We ran WC on HfZrN2 (Pmma, no. 51) and found that its density of states within about 0.4 eV of the Fermi energy is 0.251 states/eV per atom.

When the (001) surface of Mg4ZnO5 (Immm) (14.8 Å film) is calculated with MACE-MPA-0 (machine-learned potential), the surface energy γ is 2.0 J m-2.

When Mo2VS4Se2 (Cm, no. 8) is calculated with PBE+D3(BJ), the formation energy per atom is -0.9 eV/atom.

When a (110) slab of CoNiAl2 (P4/mmm, no. 123) (film thickness 8.2 Å) is calculated with DFT (PBE), the surface energy γ is 1.8 J m-2.

When a neutral Si vacancy (14-fold site) in TiTaSi4 (F222) (36-atom cell, from the pure elements) is calculated with DFT (r2SCAN), the formation energy E_f is 2.1 eV.

When Bi-I is calculated with DFT (PBE), the lattice parameter a is 4.579 Å, the unit-cell parameter c is 12.13 Å, the crystallographic density Dx is 9.450 g/cm3, the mean nearest-neighbour (NN) spacing is 3.105 Å and the smallest interatomic separation is 3.105 Å. Experimentally, it has a = 4.546, c = 11.862 Å (rhombohedral, 298 K, hexagonal axes) and a density of 9.808 g/cm³ (α).

We ran DFT (PBEsol) on Zr2GaBi (Amm2, no. 38) and found that its lattice parameter a is 4.074 Å, its b lattice parameter is 3.918 Å, its unit-cell parameter c is 10.75 Å, its crystallographic density Dx is 8.922 g/cm3, its mean nearest-neighbour (NN) spacing is 2.748 Å and its smallest interatomic separation is 2.639 Å.

We ran PET-MAD-S 1.6 (machine-learned potential) on a (100) slab of In2AlN3 (Cmc2_1, no. 36) (film thickness 10.3 Å) and found that its surface energy γ is 1.6 J m-2.

When Cr2MoSi (Ama2, no. 40) is calculated with DFT (PBEsol) (remark: doubtful: it includes the strain energy of another functional's geometry), the formation energy per atom is -0.3 eV/atom.

We ran GFN1-xTB (tight binding) on a neutral Nb vacancy in MoNbS4 (P-6m2) (under -1.2% of biaxial strain in the (0001) plane, 24-atom cell) and found that its density of states within about 0.4 eV of the Fermi energy is 0.465 states/eV per atom.

When B3N2As (C2/m, no. 12) is calculated with DFT-LDA, the density of states within about 0.4 eV of the Fermi energy is 0.113 states/eV per atom.

We ran DFT (PBEsol) on a (001) slab of baddeleyite-type NbNO (film thickness 5.1 Å) and found that its ionization potential (IP) is 6.9 eV.